Computed values

formula & symmetry & method & remark & result \\
\hline
BaTeS3 & Pna21 & r²SCAN+rVV10 & - & splitting of the top two valence bands 0.30 eV \\
Br8NpRbSn2 & P2/m & r²SCAN+U & - & ⟨q_Bader⟩(Rb) 0.85 e; ⟨q_Bader⟩(Np) 2.00 e; ⟨q_Bader⟩(Sn) 1.24 e; ⟨q_Bader⟩(Br) -0.67 e \\
Pd6PtZn & P4/mmm & r2SCAN meta-GGA & - & real part ε1 of the complex permittivity for 633 nm light -15; imaginary part of the dielectric constant at a wavelength of 633 nm 19 \\
Ba5O14P3 & P63/m & r2SCAN meta-GGA & - & ΔE_hull 0.0 meV per atom; cohesive energy of the solid 5.68 eV atom⁻¹; ρ 4.77 g/cm^3 \\
AlHfZr2 & P4/mmm & r2SCAN meta-GGA & - & reflectance dip wavelength 460 nm; minimum reflectance of the dip 43 % \\
RhIr8 & I4/mmm & r2SCAN meta-GGA & - & lightness (L*) 89; a* (CIELAB colour) 1; yellowness (b*) -1; CIELAB chroma C* 1 \\
Ba6O3NF2 & C2/m & r2SCAN meta-GGA & - & stiffness coefficient c46 7.1 GPa \\
rhombohedral caesium germanium chloride & - & r²SCAN+rVV10 & - & ⟨q_Bader⟩(Cs) 0.89 e; ⟨q_Bader⟩(Ge) 1.15 e; ⟨q_Bader⟩(Cl) -0.68 e \\
Nb4SnC2S & P-6m2 & r2SCAN meta-GGA & - & ⟨q_Bader⟩(Nb) 1.42 e; ⟨q_Bader⟩(Sn) -0.66 e; ⟨q_Bader⟩(C) -1.89 e; ⟨q_Bader⟩(S) -1.26 e \\
TlInCr2O8·2H2O & C2/m & r2SCAN meta-GGA & - & CBM effective mass 7.50 m₀ \\
AuMnNi2 & P4/mmm & r2SCAN meta-GGA & - & ρλ along the worst axis 10.0 ×10⁻¹⁶ Ω m²; charge-current spin polarization Pj 64 % \\
CoNi5Te12 & C2/m & r²SCAN+rVV10 & - & first-neighbor distance r(Co–Te) 2.53 Å; first-neighbor distance r(Ni–Te) 2.56 Å \\
CuSe2SnTeY & Cmcm & r²SCAN+rVV10 & - & average atomic basin volume of yttrium from Bader analysis 15.3 Å3; average atomic basin volume of copper from Bader analysis 14.5 Å3; average atomic basin volume of tin from Bader analysis 24.0 Å3; average atomic basin volume of tellurium from Bader analysis 35.9 Å3; average atomic basin volume of selenium from Bader analysis 31.3 Å3 \\
Ga3N2Y7 & Cmmm & r2SCAN meta-GGA & elastically unstable & stiffness coefficient c11 174 GPa; stiffness coefficient c12 42.9 GPa; stiffness coefficient c13 36.3 GPa; stiffness coefficient c22 123 GPa; stiffness coefficient c23 32.1 GPa; stiffness coefficient c33 195 GPa \\
Mn2NRh & R3m & r2SCAN meta-GGA & - & optical reflectivity R at 450 nm 52 %; optical reflectivity R at 550 nm 54 %; optical reflectivity R at 633 nm 59 %; optical reflectivity R at 650 nm 60 % \\
potassium lutetium double molybdate (KLuMo2O8) & P-3m1 & r2SCAN meta-GGA & - & theoretical minimum vertical gap between the valence and conduction bands 4.51 eV \\
C2GdNi & Amm2 & r2SCAN meta-GGA & - & fractional change in magnetic moment per fractional change in volume 0.05; bulk modulus B 153 GPa \\
Be3Cd4O12Si3Te & P-43n & r2SCAN meta-GGA & - & stiffness coefficient c11 168 GPa; stiffness coefficient c12 98.0 GPa; stiffness coefficient c44 51.0 GPa \\
La2Rh5InSi2 & P4/mbm & r2SCAN meta-GGA & - & N(EF) 0.26 per eV per atom \\
BiIn2MnSe6 & C2/c & r²SCAN+rVV10 & - & average atomic basin volume of bismuth from Bader analysis 23.8 Å3; average atomic basin volume of manganese from Bader analysis 11.6 Å3; average atomic basin volume of indium from Bader analysis 21.3 Å3; average atomic basin volume of selenium from Bader analysis 32.2 Å3 \\
KBaAmWO6 & F-43m & r2SCAN meta-GGA & - & magnitude of the O quadrupole coupling constant 0.959 MHz; highest zero-field quadrupole resonance frequency of the O nuclei 0.282 MHz \\
B2VZr & Amm2 & r2SCAN meta-GGA & - & bulk modulus B0 200 GPa \\
Ag2Au8Mn & C2/m & r2SCAN meta-GGA & - & fractional change in magnetic moment per fractional change in volume 0.20; bulk modulus B 138 GPa \\
BaIr2Ga2 & Fddd & r2SCAN meta-GGA & - & occupation n_4p per Ga atom 2.2; mean energy of the filled gallium 4p states measured from the Fermi level -2.96 eV \\